Computed values

formula; symmetry; system; method; remark; result
zincblende GaAs; F-43m, No. 216; diffusion of interstitial vanadium, path: the lowest for long-range travel, charge +2; HSE06; the same calculation in r2SCAN missed its lab check; "pressure derivative of the migration barrier, dE_m/dP 10.6 Å3; lowest slope of migration energy vs. tensile biaxial strain in the (001) plane among hop orientations -57 meV/%; maximum ∂E_m/∂ε_biax over orientations, (001) plane, tensile strain positive -49 meV/%; lowest (signed) strain coefficient of the migration energy among orientations, under uniaxial tension along [110] -44 meV/%; maximum strain derivative of the migration barrier over orientations, uniaxial stress along [110] (tensile strain positive) -5 meV/%"
β-Si₃N₄(0001) with 6.0 NH₂/nm² and 6.0 NH/nm²; -; band of the rock of NH2 bonded to Si (2 modes per cell) at the reacting site before the step N-H* + SiMe3Cl → N-SiMe2Cl* + CH4, in-plane cell area of 1.5 nm²; HSE06-D3(BJ); "not checked against measurements; less sure, as it couples to atoms that were held"; absolute IR intensity A per cell (E-field perpendicular to the surface) 9.3 km/mol
atomic H on Cp-precovered Ir(111) (2.5 Cp/nm²); -; in-plane cell area 1.61 nm²; rev-vdW-DF2; -; "q_Bader(ads) -0.12 e; change in surface work function after adsorption 0.01 eV; ω_max of the adsorbate (harmonic) 2069 cm^-1"
NbSi₂; P6₂22, No. 180; vacancy-mediated migration of Os, substitutional on the Nb site, paired with V_Nb; r²SCAN; -; "QTAIM charge of Os in the ground-state configuration -1.08 e; m_Os, lowest-energy state 0 μ_B; ground-state relaxation volume -11.5 Å3; minimum Os-Si distance in the ground state 2.56 Å; minimum Os-Nb distance in the ground state 3.21 Å"
CoSi₂; Fm-3m, No. 225; Cl randomly substituted for Co, 2.9 defects per 100 lattice sites, i.e. 9% of the Co sublattice; LDA on PBEsol geometries; many defects may have changed form on relaxing; electronic density of states at the Fermi energy, N(E_F) 0.24 states/(eV atom)
amorphous InGaZnO_x (In/Ga/Zn molar ratio 2/1/1); -; "O atom (bonded to 2 In and 2 Zn; 2.89 Å from the defect) at an O vacancy holding one H (charge -1; as H on metal; the missing O was bonded to 2 In and 1 Ga; nearest metals In at 2.0 Å, In at 2.1 Å, Ga at 2.1 Å, Zn at 2.7 Å and Zn at 3.2 Å)"; LAK on r²SCAN geometries; "such values missed their lab check; a learned potential made the glass; it may ionize in a larger cell; metals trap two of the electrons, and in HSE06 such forms are almost never as stable as charge +1"; ¹⁷O quadrupole coupling C_Q (eQV_zz/h) 1.29 MHz
Cu segregant at the N-terminated Mo(110)/WC-type TaN(0001) coincidence interface; -; interfacial solute density of one atom per 1.05 nm², 15:14 surface cells in coincidence at 0.4°, TaN side strained by 1.4% and -0.7%; r²SCAN; "not checked against measurements; an idealized interface, with no sites tried inside the TaN; the fracture surfaces are metastable"; E_seg,FS (solute, bulk Mo substitutional site to TaN fracture surface, negative if bound) -0.65 eV
amorphous InGaZnO_x (In/Ga/Zn molar ratio 10/1/1); -; "In atom (with a share of the trapped electrons; neighbours O at 2.14, 2.15 and 2.26 Å; nearest metal In at 2.85 Å; 2.05 Å from the defect) at an O vacancy (charge 0; the missing O was bonded to 3 In and 1 Zn; nearest metals In at 2.1 Å, In at 2.1 Å, Zn at 2.6 Å, In at 2.9 Å and Zn at 3.7 Å)"; LAK on r²SCAN geometries; "such values missed their lab check, which had only other elements; a learned potential made the glass; the sign means little, as η is near 1"; "¹¹⁵In quadrupolar coupling constant C_Q 348 MHz; electric-field-gradient (EFG) asymmetry η 0.95"
GaAlSb2; P-4m2; W on Ga's site, an ordered alloy, with the pure elements as reservoirs; r²SCAN+rVV10 with HSE06 band edges; not checked against measurements; "E_form (E_F at midgap) 4.00 eV; energetically most favorable charge state, Fermi level halfway between VBM and CBM 1 e"
pristine anatase TiO₂(001); -; etch step CHF3(g) → CF2 (near the surface, with no covalent bond to it) + F (on 1 Ti) + H (on 1 O), with the surface's Ti-O parted (CHF3 breaking its C-F bond), surface area of 1.28 nm² per cell; ωB97M-V//r²SCAN+rVV10; "not checked against measurements; a higher saddle may lie on the way; other bonds change too; the saddle covers only a later part of the step; the surface is metastable, as it has a lower form"; "energy barrier from the adsorbed state 0.80 eV; transition state energy with respect to the separated reactants 0.18 eV; max_(i<j) (E_j − E_i) along the reaction path 0.80 eV"
monoclinic ZrO₂; P2₁/c, No. 14; Al-on-Zr substitution neighboring a Si-on-Zr substitution, charge -1, C1 symmetry, local vibrational mode: the highest of 3; PBEsol at r²SCAN's lattice; its lab check passed, but had no case like this; harmonic frequency calculated in the 72-atom host supercell with one k-point 866 cm^-1
clean Si(001)-2×1, calculated in a cell of four dimers; -; neutral Pb atom on Si's site, A = 1.18 nm² per surface cell; r²SCAN+rVV10; -; "mean Pb–host bond length with Pb in the top atomic layer 2.77 Å; average Pb–host bond length for Pb in the second atomic layer 2.71 Å; average Pb–host bond length, third atomic layer, between dimer rows 2.62 Å; average Pb–host bond length, third atomic layer, beneath a dimer row 2.81 Å; average Pb–host bond length, fourth atomic layer, between dimer rows 2.60 Å; average Pb–host bond length, fourth atomic layer, beneath a dimer row 2.58 Å"